- pristine TiN(100) against an amorphous SiO2 surface carrying 4.1 OH groups per nm², initial uptake of (2,4-dimethylpentadienyl)(ethylcyclopentadienyl)ruthenium after the inhibitor aniline (100 Pa; a full layer wherever it stays), p_precursor = 10 Pa: transition-state theory on optB88-vdW//r2SCAN+rVV10 (no better than guessing on published processes) (remark: r2SCAN+rVV10 missed its lab check on sticking probabilities; first steps on ideal surfaces, not a film's selectivity; one patch of a glass that a learned potential made; the slab has a lower form; this approach missed its lab check on selectivity; uptake on SiO2 is rough; uptake on TiN(100) is rough) log10 of the uptake rate on TiN(100) over that on SiO2 (250 °C) -48.0, log10 of the uptake rate on TiN(100) over that on SiO2 (350 °C) -41.3